{"compound": "spinel titanium disulfide", "system": "-0.8% uniaxial strain along [001]", "method": "DFT-HSE06", "calculated electronic band gap [eV]": 0.2, "measured": "unstrained TiS2 (C6 (CdI2 type), P-3m1): optical gap = 0.7 eV (298 K, near-stoichiometric, slightly Ti-rich)"}